Simulation summary

| formula | method | remark | result |
|---|---|---|---|
| a single Rh adatom at an A step (with a square microfacet) of Cu(111) | transition-state theory on PBEsol with r2SCAN+rVV10's prefactor | the same calculation in r2SCAN+rVV10 missed its lab check on barriers; the adatom is metastable, as it's lower once it enters or rearranges the surface | terrace site-to-site jump frequency per path at 25 °C 4.9e+10 s⁻¹; terrace site-to-site jump frequency per path at 100 °C 1e+11 s⁻¹ |
| a single Rh adatom at a B step (with a triangular microfacet), with Bi in every second site of its edge, of Rh(111) | transition-state theory on PBEsol | the same calculation in r2SCAN+rVV10 missed its lab check on barriers; the added element's arrangement is assumed | terrace site-to-site jump frequency per path at 25 °C 1.1e+09 s⁻¹; terrace site-to-site jump frequency per path at 100 °C 5e+09 s⁻¹; terrace site-to-site jump frequency per path at 250 °C 2.8e+10 s⁻¹; terrace site-to-site jump frequency per path at 400 °C 7.3e+10 s⁻¹ |